| compound | symmetry | system | method | remark | result |
|---|---|---|---|---|---|
| cobalt yellow (K₃CoN₆O₁₂) | - | Hᵢ×, 44-atom supercell | DSH | - | calculated gap between filled and empty levels 5.237 eV; net spin moment of the cell 1 μB; largest spin moment on one atom 0.305 μB |
| 24R-SiC | - | Be_Si (site 4 of 8), 12.5% Be doping | DFT-HSE06 | doubtful | net spin moment of the cell 0.497 μB; largest spin moment on one atom 0.120 μB |
| Sc2Pt5Zn | Pbam | - | MACE-MPA-0 (machine-learned potential) | - | formation energy -1.0 eV per atom |
| α-SrCN₂ | - | Se_N (site 1 of 2), sublattice concentration 1/16 | DFT-r2SCAN | - | net spin moment of the cell 1 μB; largest spin moment on one atom 0.146 μB |